{"compound": "BiGaTe2", "space_group": "#166", "method": "HSE06", "calculated smallest direct gap [eV]": 0.412}